Within PET-OMat-S (machine-learned potential), GeSi8C (R3m) (+1.5% biaxial strain in the (10-10) plane) is found to have a wavenumber of the lowest-lying optical phonon at the Brillouin zone centre (negative if imaginary) of 70.36 cm^-1.
BaRhO2 (Cmcm) was studied in MACE-MPA-0 (machine-learned potential), where its wavenumber of the lowest-lying optical phonon at the Brillouin zone centre (negative if imaginary) equals -31.48 cm^-1.
CuGaC4N4 (P-43m) was studied in PBEsol, where its wavenumber of the lowest-lying optical phonon at the Brillouin zone centre (negative if imaginary) equals 71.20 cm^-1, its average ε∞ equals 2.903, its zero-frequency electronic refractive index (directional average) equals 1.704 and its optical birefringence (extraordinary minus ordinary) equals 0.000.
Within MACE-MPA-0 (machine-learned potential), YPdMgGe2 (I-4m2) is found to have a wavenumber of the lowest-lying optical phonon at the Brillouin zone centre (negative if imaginary) of 68.38 cm^-1.
Within r²SCAN+D3(BJ)-ATM, Ba2LaTaO6 (R-3) (-2% biaxial strain in the (0001) plane) is found to have a wavenumber of the lowest-lying optical phonon at the Brillouin zone centre (negative if imaginary) of -60.16 cm^-1, an average ε∞ of 4.321, a zero-frequency electronic refractive index (directional average) of 2.079 and an optical birefringence (extraordinary minus ordinary) of -0.021.
Within PBEsol, K2PdO2 (Immm) is found to have a wavenumber of the lowest-lying optical phonon at the Brillouin zone centre (negative if imaginary) of 99.06 cm^-1.
Sr2Sb2O2S3 (C2/m) was studied in PBEsol, where its wavenumber of the lowest-lying optical phonon at the Brillouin zone centre (negative if imaginary) equals 30.02 cm^-1.
Within PBEsol, RbVBr6 (C2/m) is found to have a wavenumber of the lowest-lying optical phonon at the Brillouin zone centre (negative if imaginary) of 24.76 cm^-1.